Computed values

We ran PBE0-D3(BJ)//ωB97X-D3(BJ) on the gas-phase protolysis NbF5 + N2H4 → Nb(NH2NH)F4 + HF (remark: the same calculation in ωB97M-V missed its lab check on activation energies; the saddle lies below the separated products) and found that its 298 K activation enthalpy for the singlet channel measured from the separated-reactant asymptote is 5.6 kJ/mol.

We ran HSE06-D3(BJ)//r²SCAN+rVV10 on the reaction CH3* → CH3(g) (desorption of a radical) at a surface C atom at a step's edge on otherwise hydrogen-terminated 4H-SiC(0001) surface with steps one bilayer high (H adsorbed on a neighbouring C atom, 2.62 nm² slab cell) (remark: not checked against measurements) and found that its energy change on desorption is 3.53 eV.

When an O–O defect pair (O_i–O_i) in monoclinic hafnia (charge +1, at a 3-fold site of O, C1 symmetry, local vibrational mode: the highest of 2) is calculated with PBEsol at r²SCAN's lattice (remark: its lab check passed, but had no case like this), the harmonic wavenumber is 917 1/cm.

When the metal atom (of those within 4 Å) whose 1s level changes most at interstitial H (charge +1) in InGaZnO4 in a low-density amorphous state at 5.24 g/cm³ is calculated with r²SCAN ΔSCF (remark: not checked against measurements; a learned potential made the glass; some sites aren't minima in HSE06), the intersite spread in the chemical shift of the Ga 2p photoelectron binding energy (1σ, restricted to the 11 sites where that atom is Ga) is 0.23 eV.

When gaseous ReMe4 (name: tetramethylrhenium) is calculated with PBE0-D3(BJ)//ωB97X-D3(BJ) (remark: not checked against measurements), the adiabatic IP is 6.03 eV, the electron affinity at the fixed neutral geometry is 0.38 eV, the adiabatic electron affinity Eea is 0.58 eV and the anion vertical detachment energy is 0.80 eV.

When Al,F-codoped polar orthorhombic HfO2 (Pca2₁) with Al on 6.25% of cation sites and F on 3.12% of anion sites (cell and ions relaxed to zero stress, single Hf30Al2O62F2 SQS cell, single-domain state, 1 along the long axis, 3 along P measured from the fluorite phase) is calculated with r²SCAN+rVV10 (remark: not checked against measurements), the d33 is -2.7 pm/V, the d31 is -5.7 pm/V, the d32 is -0.5 pm/V, the d15 is -11.8 pm/V, the d24 is 8.7 pm/V and the effective piezoelectric coefficient d33,f of a clamped film along c is -4.20 pm/V.

When Co on Si's site in diamond cubic Si in Fd-3m (in its lowest form at each charge) is calculated with HSE06, the change in defect formation energy at -1.5% volumetric strain under hydrostatic deformation, charge state -1, Fermi level at the VBM is -21 meV, the change in defect formation energy at +1.5% volumetric strain under hydrostatic deformation, charge state -1, Fermi level at the VBM is 14 meV, the E_f(ε) − E_f(0) for charge state q = -1 with EF at the VBM, biaxial strain ε = -2% in the (001) plane, most favorable orientation is -258 meV, the E_f(ε) − E_f(0) for charge state q = -1 with EF at the VBM, biaxial strain ε = +2% in the (001) plane, most favorable orientation is -322 meV, the strain-induced shift in formation energy for the lowest-energy defect orientation, uniaxial stress along [110], -1% strain, q = -1, EF = E_VBM is -144 meV and the strain-induced shift in formation energy for the lowest-energy defect orientation, uniaxial stress along [110], +1% strain, q = -1, EF = E_VBM is -74 meV.

We ran scalar-relativistic r²SCAN on an isolated pair of neutral Te and Pb atoms (lowest electronic state found, classical scattering by the repulsive part of the potential, Pb striking Te at rest, by laboratory energy) (remark: not checked against measurements) and found that its stopping cross section due to elastic nuclear collisions at 262 eV is 752 eV Å², its stopping cross section due to elastic nuclear collisions at 787 eV is 1490 eV Å², its stopping cross section due to elastic nuclear collisions at 2624 eV is 2910 eV Å² and its stopping cross section due to elastic nuclear collisions at 7871 eV is 4850 eV Å².

When the formation of [Fe(C2F3O2)(H2O)5]²⁺ from [Fe(H2O)6]³⁺ and C2F3O2⁻ in aqueous solution with release of H2O (ligand, in any protonation state: trifluoroacetate) is calculated with PBE0-D3(BJ)/SMD//B3LYP-D4 with no outer waters (remark: the same calculation in ωB97M-V/SMD missed its lab check; the method's mean absolute error on like measurements is 8.8 log units), the log₁₀ K_bind (25 °C) is 7.8.

When Pca2₁ ZrO2 with Y on 6.25% and Ta on 6.25% of the cation sites (unstressed, disorder represented by a single Zr28Y2Ta2O64 quasirandom cell) is calculated with LDA, the mean static dielectric constant at fixed strain is 24.8, the long-axis (a) static dielectric constant, strain-clamped is 21.5, the static relative permittivity εr along the b axis at constant strain is 27.2 and the κ along the polar axis c (static, fixed strain) is 25.7.

When an O atom (bonded to 1 Si at 1.62 Å and 1 Hf at 2.02 Å with an angle of 164°; at the interface) in a stack of orthorhombic HfO2(100) film on an amorphous SiO2 substrate is calculated with HSE06 (remark: one small model of the interface), the q_IAO(O) in the ground state is -0.87 e.

When the H-transfer step from adsorbed CH3C(CH3)OH to the Ir(111) surface, CH3C(CH3)OH* → CH3C(CH2)OH* + H* is calculated with RPBE//rev-vdW-DF2 (remark: not checked against measurements), the energy of reaction with all species adsorbed separately is -0.21 eV.

We ran RPBE on an adsorbed Ru monomer on a pseudomorphic Pd double layer on Mo(110) (remark: not checked against measurements; the adatom is metastable, as it's lower once it enters or rearranges the surface; the adatom is partly embedded, or the surface buckles under it; probably depends on the cell's size; the added element's arrangement is assumed) and found that its lowest-barrier direction's hop activation energy is 0.688 eV and its exchange-mechanism migration barrier of the adatom at the surface is 0.698 eV.

We ran PBEsol on HSE06 geometries on As incorporated on the N sublattice (AsN) in GaN (gallium(III) nitride) (charge +1, spin 1/2, about C1 symmetry, nucleus: Ga with 3 N at 1.91 to 1.93 Å and 1 As at 2.31 Å, 2.31 Å from the atom with the most spin) (remark: the isotropic part lacks core polarization) and found that its isotropic hf interaction constant a of ⁶⁹Ga is -29.4 MHz and its ⁶⁹Ga anisotropic hyperfine parameter b (A∥ = a + 2b) is 10.2 MHz.

When the Ru adatom on hcp Ru(11-21) (in a larger cell of 140 sites, ideal cut) is calculated with RPBE (remark: the same calculation in r2SCAN missed its lab check; this ideal face wouldn't be stable in equilibrium), the barrier height for migration along the [1-10] direction is 0.94 eV and the migration barrier perpendicular to [1-10] is 0.94 eV.

We ran PBEsol on r²SCAN+rVV10 geometries on a free-standing (101) slab of polar orthorhombic (Pca21) ZrO2 with 12 cation layers (polar axis [001], coverage of 3 H2O per 37 Å² on each face, with 1 H⁺ per 37 Å² shifted from the positive face to the negative face) (remark: not checked against measurements; rough, as the bare film leaves this phase) and found that its total adsorption energy E_ads of H2O per cell, referenced to the clean film (negative = exothermic) is -8.920 eV.

We ran r2SCAN on an In atom (with a share of the trapped electrons; neighbours O at 2.19, 2.20, 2.30, 2.32 and 2.32 Å; nearest metal In at 3.04 Å; 2.42 Å from the defect) at interstitial H (charge -1; as a hydroxyl; nearest metals In at 2.3 Å, Zn at 2.3 Å, In at 2.4 Å, In at 2.5 Å and In at 2.9 Å) in non-crystalline In-Zn oxide of metal composition In:Zn = 2:1 (remark: not checked against measurements; a learned potential made the glass; it may ionize in a larger cell; metals trap two of the electrons, and in HSE06 such forms are almost never as stable as charge +1; includes a lasting rearrangement of the glass; without the cell's charged background, about 0.2 eV higher per unit of positive charge; with the core hole its sign may differ) and found that its initial-state indium 1s core-electron binding energy minus its mean value in the film without defects is 0.39 eV and its initial-state chemical shift of the In 1s XPS binding energy from the same atom's defect-free value is 0.79 eV.

We ran r²SCAN+rVV10 on a single Pd adatom on the Ta(110) surface and found that its nearest Ta neighbor distance in the transition-state geometry of the most favorable hop is 2.51 Å, its Δz from the clean surface's topmost atom, at the saddle point of the hop with the lowest activation energy is 1.97 Å, its Bader charge at the transition state of the lowest-barrier hop is -0.75 e and its abs(μ_spin) on the adatom (Hirshfeld, easiest-hop saddle) is 0.00 Bohr magnetons.

When Pca2₁ ZrO2 with Gd on 6.25% and Ta on 6.25% of the cation sites (unstressed, disorder represented by a single Zr28Gd2Ta2O64 quasirandom cell) is calculated with r2SCAN (remark: not checked against measurements), the bulk modulus (Voigt–Reuss–Hill average) is 198 GPa and the Hill average of the shear modulus, μH is 102 GPa.

We ran RPBE ΔSCF on r²SCAN+rVV10 geometries on an O atom (bonded to O, and to Ti of the surface; one of 2 alike) of intact adsorbed O2 on TiN(111) covered by 2/3 ML O + 1/3 ML OH, both on the N sites that continue the bulk lattice (adsorption density 1.08 nm⁻²) (remark: not checked against measurements; an idealized termination; at best metastable, as a reacted form is lower; a bond of the surface opens) and found that its O 1s binding energy shift relative to O bonded to 2 H in gas-phase H2O, with the work function of the adsorbate-free surface added is -5.20 eV.

When rutile TiO2 with 1 Si for Ti in 8 formula units ((101) film clamped to the lattice of RuO2, space group P-1, the ideal rutile cell's axes) is calculated with r²SCAN+rVV10 (remark: not checked against measurements), the cell length a is 4.583 Å, the unit-cell dimension b is 4.466 Å, the lattice parameter c is 2.926 Å, the V/Z is 29.95 Å³ and the largest departure of a unit-cell angle from 90° is 0.2 °.

When the reaction of adsorbed Ta(NH2)Cl with adsorbed H to form adsorbed Ta(NH2) and HCl on the N-terminated (10-11) surface of ε-TaN is calculated with rev-vdW-DF2 (remark: this method missed its lab check; freeing the products takes more than this barrier; only an estimate, as no saddle converged; a reactant or product has no intact minimum), the activation barrier with respect to the separately adsorbed reactants is 3.05 eV.

We ran r²SCAN+rVV10 on one Sb atom on free-standing monolayer 1H-WS2 with two neighbouring S vacancies in the upper face (remark: this method missed its lab check) and found that its binding energy at the most stable site, relative to the free atom (positive = bound) is 3.13 eV, its penetration transition-state energy vs. free atom is 3.95 eV, its energy at the most stable site relative to bulk Sb is -0.34 eV, its energy change on moving one Sb atom from the bulk to the transition state for crossing the sheet is 6.74 eV, its energy of the lowest-energy site referenced to the adatom on the pristine sheet is -2.90 eV and its energy change from an adatom on the pristine sheet to the transition state for crossing the sheet is 4.19 eV.

We ran scalar-relativistic r²SCAN on the ruthenium–xenon neutral-atom pair in isolation (in the lowest electronic state located) and found that its energy of the highest occupied orbital at an internuclear distance of 2.4 Å is -3.50 eV, its energy of the highest occupied orbital at an internuclear distance of 2.6 Å is -3.98 eV, its energy of the highest occupied orbital at an internuclear distance of 2.8 Å is -4.18 eV, its energy of the highest occupied orbital at an internuclear distance of 3 Å is -4.22 eV and its energy of the highest occupied orbital at an internuclear distance of 3.25 Å is -4.20 eV.

We ran r2SCAN on the molecular O2 interstitial defect in amorphous InGaO (In/Ga = 1/5) (site: beside a void, form at q = 0: triplet O2, metal bonds: none on either O) (remark: a learned potential made the glass; not checked against measurements, and a related check on crystals missed; one site in one model; includes a lasting rearrangement of the glass) and found that its Ec − ε(0/2-) is 0.68 eV and its Ec − ε(-/2-) is 0.46 eV.

When the isolated neutral Ta–Ta diatomic system (pair energy minus the sum of the isolated-atom energies, lowest state found) is calculated with scalar-relativistic Hartree-Fock (remark: not checked against measurements; lacks spin-orbit coupling, which matters here), the interaction energy at a separation of 1.1 Å is 158.1 eV, the interaction energy at a separation of 1.2 Å is 97.18 eV, the interaction energy at a separation of 1.3 Å is 60.08 eV, the interaction energy at a separation of 1.4 Å is 37.19 eV, the interaction energy at a separation of 1.5 Å is 22.99 eV and the interaction energy at a separation of 1.6 Å is 14.06 eV.

We ran HSE06 on r²SCAN+rVV10 geometries on Zn-doped AlN in the planar-constrained layered hexagonal phase (12.5% cation substitution, compensating vacancies at 4.17% of N sites) (unstressed, disorder represented by a single Al42Zn6N46 quasirandom cell) (remark: this method missed its lab check) and found that its theoretical Eg (counting any defect levels) is 1.2 eV.

When the elementary step AlBr2* → AlBr* + Br* on the Al-terminated (110) surface of γ-TiAl is calculated with harmonic transition-state theory on RPBE//rev-vdW-DF2, the log10 k_fwd (s⁻¹) at 200 °C is 9.4, the log10 k_fwd (s⁻¹) at 300 °C is 10.0, the log10 k_fwd (s⁻¹) at 400 °C is 10.4 and the log10 of the reverse rate constant in s⁻¹ at 300 °C, per site at unit coverages is 11.3.

When the reaction Mo(CO)6 → Mo(CO)5* + CO at a full inhibitor layer of pivalic acid (bound by tBuCOOH + OH* → C5H9O2* + H2O; 3.6 per nm²), less one molecule per cell, on OH-terminated amorphous Al2O3 (7.2 OH nm⁻²) (at a gas pressure of 10 Pa, in a 1.11 nm² simulation cell) is calculated with transition-state theory on r²SCAN+rVV10 (remark: not checked against measurements; one patch of a glass that a learned potential made; the slab has a lower form; with estimated vibrations), the log10 A (s⁻¹), reaction from the adsorbed state, 250 °C is 12.3 and the log10 of the surface reaction rate constant relative to the adsorbed state, k in s⁻¹, T = 250 °C is -7.0.

When wz-AlN:Li,Si with 8.33% Li and 16.7% Si as percentages of all cation sites (unstressed, disorder represented by a single Al36Si8Li4N48 quasirandom cell) is calculated with r²SCAN+rVV10 (remark: this method missed its lab check), the kt² is 6.0 %.

When an intermediate complex in the gas-phase conversion of Pt(CH2CHCH2)2 and Si2H6 into Pt(CH2CHCH2)(SiH3) and SiH3CH2CHCH2 (singlet, of the bonds the reaction breaks or makes it has only Pt-C (old) and Pt-Si (new)) is calculated with ωB97M-V//ωB97X-D3(BJ) (remark: not checked against measurements), the H − H(separated reactants) at 298 K is -78.3 kJ/mol.

When wz-GaN:Zn,Ti with 4.17% Zn and 4.17% Ti as percentages of all cation sites (unstressed, disorder represented by a single Ga44Zn2Ti2N48 quasirandom cell) is calculated with LDA (remark: not checked against measurements), the stiffened longitudinal acoustic velocity along c is 8.00 km s⁻¹.